formula & symmetry & case & theory & theoretical band gap [eV] \\
\hline
CoSn2 & Fm-3m & +0.5% biaxial strain in the (001) plane & HSE & 0.00 \\
AlNi$_2$Pd & P4/mmm & uniaxial [001] strain of -1.5% & HSE & 0.00 \\